Calculated properties

Trichloro(cyclopentadienyl)hafnium adsorbed on a full inhibitor layer of acetic acid (bound by AcOH + OH* → C2H3O2* + H2O; 6.7 per nm²), less one molecule per cell, on amorphous HfO2 with 6.7 OH per nm² (1.19 nm² cell, gas at 10 Pa) was studied in transition-state theory on HSE06-D3(BJ)//r2SCAN+rVV10 (remark: not checked against measurements; one patch of a glass that a learned potential made; with estimated vibrations), where its log₁₀ of the equilibrium fractional surface coverage of the undissociated molecule at 250 °C, reactions excluded equals -2.0.